Calculated properties

monoclinic hafnium(IV) oxide in P2₁/c, No. 14, sulfur–zirconium complex (SO–ZrHf), charge +1, spin 1/2, on the O site with 3 Hf at a mean 2.08 Å, about C1 symmetry, nucleus: O with 3 Hf at 2.16 to 2.27 Å and 1 Zr at 2.23 Å, 2.82 Å from the atom with the most spin | r²SCAN on HSE06 geometries (remark: this charge is never the stable one) | ¹⁷O CQ: -0.54 MHz | atomic spin population (Voronoi partitioning): 0.054 electrons
m-zirconium(IV) oxide, rhodium at the zirconium position (RhZr), charge +1, spin 1, about C1 symmetry, nucleus: O with 1 Rh at 2.08 Å and 3 Zr at 2.18 to 2.32 Å, 2.08 Å from the atom with the most spin | r²SCAN on HSE06 geometries | ¹⁷O CQ: -4.33 MHz | atomic spin population (Voronoi partitioning): 0.019 electrons
HfZrO4 in Pc, F on O's site next to Si on Hf's site, polar orthorhombic phase, Hf and Zr in alternate (001) planes, charge 0, spin 1/2, on the O site with 2 Hf and 1 Zr at a mean 2.11 Å, about C1 symmetry, nucleus: O with 1 Si at 1.68 Å, 1 Hf at 2.17 Å and 1 Zr at 2.37 Å, 1.68 Å from the atom with the most spin | r²SCAN on HSE06 geometries (remark: this charge is never the stable one) | ¹⁷O CQ: -3.63 MHz | atomic spin population (Voronoi partitioning): 0.068 electrons
tetragonal strontium titanium trioxide in I4/mcm, No. 140, rhenium at the titanium position (ReTi), charge +2, spin 1/2, about C1 symmetry, nucleus: O with 1 Re at 1.84 Å, 1 Ti at 2.18 Å and 2 Sr at 2.75 Å, 1.84 Å from the atom with the most spin | r²SCAN on HSE06 geometries (remark: some of the distortion may be the host's own) | ¹⁷O CQ: -0.63 MHz | atomic spin population (Voronoi partitioning): -0.016 electrons
α-aluminum(III) oxide, nitrogen–silicon complex (NO–SiAl), charge -1, spin 1/2, about C1 symmetry, nucleus: O with 1 Si at 1.76 Å and 3 Al at 1.88 to 2.07 Å, 1.76 Å from the atom with the most spin, mean of 2 alike | PBEsol on HSE06 geometries (remark: this charge is never the stable one; the sign means little, as η is near 1) | ¹⁷O CQ: 2.51 MHz
rutile germanium(IV) oxide, nickel at the germanium position (NiGe), charge -1, spin 1/2, about D2h symmetry, nucleus: O with 2 Ge at 1.85 to 1.88 Å and 1 Ni at 1.88 Å, 1.88 Å from the atom with the most spin, mean of 4 alike | r²SCAN on HSE06 geometries | ¹⁷O CQ: 8.89 MHz | atomic spin population (Voronoi partitioning): -0.015 electrons
rutile SnO2 in P42/mnm, Ga on Sn's site next to Nb on Sn's site, charge +1, spin 1/2, about Cs symmetry, nucleus: O with 1 Ga at 1.96 Å and 2 Sn at 2.09 to 2.10 Å, 2.78 Å from the atom with the most spin, mean of 2 alike | r²SCAN on HSE06 geometries | ¹⁷O CQ: 6.06 MHz | atomic spin population (Voronoi partitioning): 0.047 electrons
cubic diamond (carbon), oxygen–oxygen complex (OC–OC), charge +1, spin 1/2, about Cs symmetry, nucleus: O with 2 C at 1.40 Å, part of the defect, 2.03 Å from the atom with the most spin | r²SCAN on HSE06 geometries | ¹⁷O CQ: -12.4 MHz | atomic spin population (Voronoi partitioning): 0.098 electrons